Computed values

[r²SCANh] zinc blende GeSi: atomic volume = 21 A^3/atom